Ca₂Au₃Si (space group R3̄m) by DFT (PBEsol) -> D(E) averaged from about 0.2 eV below to about 0.2 eV above EF 0.373 states/eV per atom, Hill-averaged shear modulus GH 37.71 GPa, Young's modulus (Voigt–Reuss–Hill average) 99.73 GPa, C11 147.2 GPa, C12 68.15 GPa, C13 65.02 GPa
ζ′-Au₅Sn, external pressure of 20 GPa by r2SCAN+rVV10 -> D(E) averaged from about 0.2 eV below to about 0.2 eV above EF 0.233 states/eV per atom
PtSi (platinum silicide) (space group Pm3̄m) by rev-vdW-DF2 -> D(E) averaged from about 0.2 eV below to about 0.2 eV above EF 0.348 states/eV per atom, average Fermi velocity 9.804 10⁵ m/s
TaPd₂ (space group I4/mmm) by DFT (PBEsol) -> D(E) averaged from about 0.2 eV below to about 0.2 eV above EF 0.511 states/eV per atom, average Fermi velocity 4.081 10⁵ m/s, C11 259.0 GPa, C12 259.3 GPa, C13 164.4 GPa, C33 391.5 GPa
Hf₂TaMoC₄ (space group I4/mmm) by DFT (PBEsol) -> D(E) averaged from about 0.2 eV below to about 0.2 eV above EF 0.305 states/eV per atom, Hill-averaged shear modulus GH 210.5 GPa, Young's modulus (Voigt–Reuss–Hill average) 510.6 GPa, C11 649.8 GPa, C12 130.0 GPa, C13 113.9 GPa
TiCu (space group Pmma) by r2SCAN meta-GGA (remark: doubtful: it relaxed to a cell whose proportions differ from the given one's by over 8%) -> D(E) averaged from about 0.2 eV below to about 0.2 eV above EF 0.719 states/eV per atom, average Fermi velocity 2.935 10⁵ m/s, spin polarisation near the Fermi level 20.98 %, maximum local spin moment 0.647 Bohr magnetons
NbSi₄GeC₄ (space group Cm) by r2SCAN+SOC -> D(E) averaged from about 0.2 eV below to about 0.2 eV above EF 0.256 states/eV per atom
Fe₃CuNi₂Ge₂ (space group Fmmm) by DFT-LDA -> D(E) averaged from about 0.2 eV below to about 0.2 eV above EF 0.750 states/eV per atom, spin polarisation near the Fermi level -60.63 %, maximum local spin moment 1.961 Bohr magnetons
Ag₂CuSiTe₄ (space group I4̄2m) by DFT (PBEsol) -> D(E) averaged from about 0.2 eV below to about 0.2 eV above EF 0.471 states/eV per atom
Ta₃Mo (space group P4/nmm) by r2SCAN meta-GGA -> D(E) averaged from about 0.2 eV below to about 0.2 eV above EF 1.099 states/eV per atom
Ti₃ZnGa₃Ge₂ (space group P6̄2m) by DFT-LDA -> D(E) averaged from about 0.2 eV below to about 0.2 eV above EF 0.601 states/eV per atom
MoSiN₂ (space group P3m1), constrained to the MoAlN₂ lattice by OFR2 -> D(E) averaged from about 0.2 eV below to about 0.2 eV above EF 0.176 states/eV per atom, average Fermi velocity 1.294 10⁵ m/s